Computed values

Formula	Symmetry	Functional	Result
Ga3Al3As4Sb2	Cm	r2SCAN meta-GGA	mean distance from Ga to its 4 nearest neighbours 2.520 Å
ordered Al0.5Ga1.5Se3	Cm, #8	r2SCAN meta-GGA	mean distance from Ga to its 4 nearest neighbours 2.431 Å; mean distance from Al to its 4 nearest neighbours 2.412 Å
Al2Ga2GeSb2Te	C2, #5	HSE06 hybrid DFT	mean distance from Ga to its 4 nearest neighbours 2.638 Å; mean distance from Al to its 4 nearest neighbours 2.632 Å
AlGa4N3O3	Pmm2, #25	r2SCAN meta-GGA	mean distance from Ga to its 4 nearest neighbours 1.901 Å